Calculated properties

Fe8Ga2Si [C2/m]
functional: r2SCAN meta-GGA
density: 7.68 g/cm³
energy above competing phases: 45 meV/atom
cohesive energy: 4.45 eV/atom
states at Fermi level: 0.55 per eV per atom

Ti5Sn3O [P63/mcm], (10-12) surface
functional: r2SCAN meta-GGA
work function: 4.16 eV

Co3Al2Si [P4/mmm]
functional: r2SCAN meta-GGA
density: 6.50 g/cm³
energy above competing phases: 10 meV/atom
cohesive energy: 4.86 eV/atom
states at Fermi level: 0.34 per eV per atom

AgZnInTe3 [I-42d]
functional: r2SCAN meta-GGA
density: 5.78 g/cm³
energy above competing phases: 11 meV/atom
cohesive energy: 2.69 eV/atom

BABF [P-62c]
functional: r²SCANh, of the electrons alone, at long wavelengths
birefringence: 0.037
refractive index: 1.617

Mg2Ni2Ge [Immm]
functional: r2SCAN meta-GGA
net magnetic moment: 0.00 μB/atom

Sc5SiTe4 [I4/m]
functional: r2SCAN meta-GGA
density: 5.14 g/cm³
energy above competing phases: 23 meV/atom
cohesive energy: 4.63 eV/atom
states at Fermi level: 0.43 per eV per atom

trititanium aluminide [P6_3/mmc]
functional: r2SCAN meta-GGA
density: 4.28 g/cm³
energy above competing phases: -41 meV/atom
cohesive energy: 4.71 eV/atom
states at Fermi level: 0.53 per eV per atom
experimental value: density = 4.2 g/cm³